Compound, Theory, Remark, Result
P21/c Ba2Bi2O5(100)/Pmn21 Cu2MgSiS4(010) junction, r²SCAN+rVV10 with HSE06 band edges, -, valence band offset (Ba2Bi2O5 relative to Cu2MgSiS4) -1.95 eV; conduction band offset (Ba2Bi2O5 relative to Cu2MgSiS4) -2.33 eV
R-3m PtCoO2(01-12) contact to P4/nmm thorium oxytelluride (001), r²SCAN+rVV10 with HSE06 band edges, this method failed a lab check: a barrier's change between two metals on one substrate, n-type Schottky barrier height -0.106 eV; p-type Schottky barrier height 0.647 eV
Im-3m tantalum(110)/R3c lithium tantalate (11-20) interface, r²SCAN+rVV10, -, minimum atom–atom distance between film and substrate 2.08 Å; dipole-induced potential shift at the interface 0.865 eV
lanthanum oxychloride (001) with a scandium(0001) overlayer, r²SCAN+rVV10, this method failed a lab check: a work of adhesion's change between two substrates, work of separation 0.890 J m⁻²; work of adhesion (capped at twice the metal surface energy) 0.892 J m⁻²; Young contact angle θY 114 °